pyrite-type GeN2 [Pa-3] was studied in MACE-MPA-0+D3(BJ) (machine-learned potential), where its formation energy equals 0.29 eV/atom. Neutral V_{Sn} (3-fold site) in PbS4Sn2Zn [Cm, #8] (calculated in a cell of 32 atoms) was studied in DSH, where its calculated widest gap in the density of states around EF equals 1.356 eV and its calculated E_LUMO − E_HOMO equals 1.356 eV. Within WC, a (001) film of GdP (thickness of about 8 Å, with substitution of the outermost Gd by Zr) is found to have an electronic density of states near the Fermi level (within about 0.2 eV) of 0.429 states/eV per atom, a near-EF spin polarization of -7.86 % and a maximum local spin moment of 6.935 μB. Within HSE06, CdZnSi2As4 [I-4] is found to have an average volume per atom of 22.8 Å^3/atom. Within vdW-DF-cx, a (1 1 0)-oriented surface of BaZn [Pm-3m, #221] (5.6 Å thick film) is found to have an electronic density of states near the Fermi level (within about 0.2 eV) of 0.905 states/eV per atom. IrSi3Th [I4mm, #107] (with -2% equibiaxial strain parallel to (001) in the ordered crystal's frame) was studied in LDA, where its electronic density of states near the Fermi level (within about 0.4 eV) equals 0.398 states/eV per atom. A (11-20)-oriented surface of KTe2Zr [R3m, #160] (6.1 Å thick film) was studied in PBEsol, where its electron work function equals 3.48 eV. Within LDA, I_{Te} in La2PTe [R-3m, #166] (1 out of 7) is found to have an electronic density of states near the Fermi level (within about 0.4 eV) of 0.398 states/eV per atom.